Simulation summary

Q: What does r2SCAN meta-GGA give for Ni3HgO4 (space group Pm-3n)?
A: The density of states within about 0.4 eV of the Fermi energy is 0.343 states/eV per atom.

Q: What does GGA-PBE give for Nb4VC2N3 (space group P-6m2)?
A: The formation energy is -0.78 eV atom⁻¹.

Task: estimate the WC result for Ga2NAs (space group P3m1).
Answer: density of states within about 0.2 eV of the Fermi energy 0.139 states/eV per atom

Q: What does GGA-PBEsol give for disilicon dinitride oxide (space group Cmc21) (20 GPa)?
A: The distance from oxygen to the furthest atom in its first coordination sphere is 1.619 Å and the volume change is -17.23 %.